DFT results

* monoclinic TaAu4 (C2/m, #12), neutral interstitial H (H(i)), Au-rich case, periodic cell with 30 atoms: TM (remark: doubtful: it includes the strain energy of another functional's geometry) defect formation enthalpy ΔH_f 0.8 eV
* Fe3Co (P4/nmm): r2SCAN+rVV10 D(E) averaged from about 0.4 eV below to about 0.4 eV above E_F 0.409 states/eV per atom, spin polarisation in the vicinity of the Fermi level -35.88 %, maximum site-projected spin moment 2.929 Bohr magnetons
* InSbSTe2 (Pm), sheet, 1 layer: DFT-LDA (remark: doubtful) E_vac − E_VBM 5.5 eV
* CaPt2In (P63/mmc): r2SCAN+SOC D(E) averaged from about 0.2 eV below to about 0.2 eV above E_F 0.408 states/eV per atom
* monoclinic Zn5S2SeTe2 (Cm, #8): HSE06 hybrid DFT calculated widest DOS gap near the Fermi level E_F 1.947 eV, calculated highest occupied to lowest unoccupied eigenvalue gap 1.947 eV
* orthorhombic ZrSnS4 (Pmc21, #26), ultrathin sheet, 1-layer: r2SCAN+D3(BJ) E_vac − E_VBM 6.9 eV
* (100) orthorhombic Ni5In surface (Cmmm, #65), film thickness 7.3 Å: DFT (PBEsol) calculated E_gap 0.0 eV
* (11-20) trigonal MgCuAs surface (P3m1, #156), film thickness 4.1 Å: HSE06 hybrid DFT electron affinity χ 3.7 eV
* Sn2Pt3S3Se7 (P3m1), neutral S-on-Se antisite (site 3 of 7), 45-atom cell, from the pure elements: HSE06 hybrid DFT (remark: doubtful: it includes the strain energy of another functional's geometry) defect formation enthalpy ΔH_f -0.1 eV
* CuAg3TiTe4 (I222): HSE06 hybrid DFT cell volume per atom 28 Å³ per atom
* orthorhombic Cu2FeGeSe4 (Fmm2, #42), Zn substituting for Cu (ZnCu), 1 of 8 replaced: PBEsol+DMFT highest long-lived on-site d-electron moment in the paramagnetic (PM) phase 2.994 Bohr magnetons, largest unscreened (instantaneous) d-shell local moment 3.094 Bohr magnetons
* Nb8Pt (I4/mmm), (100) surface, 9.7 Å film: r2SCAN meta-GGA electron work function 3.6 eV